Within PBEsol on HSE06 geometries, a nearest-neighbor V_{O}–Al_{Hf} pair in monoclinic HfO2 (space group P2_1/c) (charge 0, spin 1/2, on the O site with 3 Hf at a mean 2.08 Å, about C1 symmetry, nucleus: Hf with 7 O at 2.05 to 2.25 Å, 3.38 Å from the atom with the most spin) (remark: hardly checked against measurements for such a metal; the orbital term is left out, and may be large; the isotropic part lacks core polarization) is found to have a Hf-177 isotropic HFCC of 22.6 MHz and a dipolar ¹⁷⁷Hf hyperfine coupling constant T (A∥ = a_iso + 2T) of 0.42 MHz.